a-Te$_{0.64}$As$_{0.27}$Ge$_{0.09}$ was studied in r2SCAN+D3 (remark: a learned potential made the glass), where its formation energy equals 0.096 eV/atom.
amorphous silicon yttrium aluminum titanium oxynitride (Si$_{0.47}$Y$_{0.25}$Al$_{0.18}$Ti$_{0.1}$O$_{0.968}$N$_{0.545}$) was studied in r²SCAN (remark: a learned potential made the glass), where its formation energy equals -2.498 eV/atom.
amorphous Si82Ta13Mg5 oxynitride with 39% N was studied in r²SCAN (remark: a learned potential made the glass), where its formation energy equals -2.076 eV/atom.
amorphous Sb23Si18Ge12Te26.3Se20.7 was studied in r2SCAN+D3 (remark: a learned potential made the glass), where its formation energy equals -0.046 eV/atom.
Within r²SCAN, amorphous aluminum silicon oxynitride (Al$_{0.5}$Si$_{0.5}$O$_{1.273}$N$_{0.318}$) (remark: a learned potential made the glass) is found to have a formation energy of -2.580 eV/atom.
Within r²SCAN, a-Si$_{0.73}$Sc$_{0.27}$O$_x$ (remark: a learned potential made the glass) is found to have a formation energy of -3.088 eV/atom.
Within r²SCAN, amorphous aluminum silicon strontium oxynitride (Al$_{0.53}$Si$_{0.35}$Sr$_{0.12}$O$_{1.277}$N$_{0.225}$) (remark: a learned potential made the glass) is found to have a formation energy of -2.789 eV/atom.
Within r²SCAN, amorphous Al66Si34 oxide (remark: a learned potential made the glass) is found to have a formation energy of -3.041 eV/atom.